Simulation summary

## PdCo3Ge2Si2 in Pm
DFT (PBEsol) results
enthalpy of formation: -0.46 eV/atom

## TaNbSe5 in Amm2
PET-OMat-S (machine-learned potential) results
enthalpy of formation: -0.38 eV/atom

## CaSrTi2O6 in Amm2
MACE-MPA-0 (machine-learned potential) results
enthalpy of formation: -3.27 eV/atom

## Ni2NBr in P3m1
revPBE results
enthalpy of formation: 0.36 eV/atom

## akimotoite (MgSiO3) in R-3
PBE+D3(BJ) results
enthalpy of formation: -2.84 eV/atom
experiment: formation enthalpy = -1490 kJ/mol (ilmenite, 298 K)

## InAl3PAs3 in R3m
MACE-MPA-0 (machine-learned potential) results
enthalpy of formation: -0.42 eV/atom

## TiNiZn2 in Fm-3m
PW91 results
enthalpy of formation: -0.22 eV/atom

## zinc-blende TaC
WC results
enthalpy of formation: -0.08 eV/atom
experiment: TaC (Fm-3m): formation enthalpy = -144.1 kJ/mol (298 K)

## AlNbO4 in Pmma
DFT (PBE) results
enthalpy of formation: -2.74 eV/atom

## CsTe2O6 in R-3m
DFT (PBE) results
enthalpy of formation: -1.14 eV/atom

## P2FeGaO6 in R3m
DFT (PBEsol) results
enthalpy of formation: -1.55 eV/atom

## Ti2Pt2S7Se in Cm
PET-OMat-S (machine-learned potential) results
enthalpy of formation: -0.78 eV/atom

## Nb2WMoO8 in Pmmm
DFT (PBEsol) results
enthalpy of formation: -2.27 eV/atom

## SnGeSSe in Pmc21
revPBE results
remark: doubtful: it includes the strain energy of another functional's geometry
enthalpy of formation: -0.26 eV/atom

## GeAs2S2Te2 in Imm2
DFT (PBEsol) results
enthalpy of formation: 0.00 eV/atom

## SnSi2CGe2 in Cm
RPBE results
remark: doubtful: it includes the strain energy of another functional's geometry
enthalpy of formation: 0.33 eV/atom